We ran PBEsol+U on EuMnSbF (P4/nmm) (remark: without LO-TO splitting) and found that its highest zone-center phonon frequency is 250 cm-1.
When sodium selenate (Fddd) is calculated with DFT-r2SCAN (remark: without LO-TO splitting), the highest zone-center phonon frequency is 891 cm-1.